With DFT (r2SCAN), we obtain for the (101) surface of Ta2Co (I4/mcm) (7.7 Å film) a density of states within about 0.2 eV of the Fermi level of 1.057 states/eV per atom.